DFT results

Task: estimate the DFT-r2SCAN result for GaSb:Te (F-43m, N_Te = 5.5×10²⁰ cm⁻³, 3.12% of Sb sites) (periodic array of neutral dopants, at the undoped r2SCAN+rVV10 lattice, site symmetry -43m) (remark: not checked against measurements).
Answer: average first-shell distance around tellurium 2.739 Å, distance of Te from the ideal lattice position 0.00 Å and average bond length of the replaced host atom before doping 2.643 Å